Calculated properties

trigonal NbVS2Se2 [P-3m1], NM calculation
functional: optB86b-vdW
N(E) within ~0.4 eV of EF: 0.634 states/eV per atom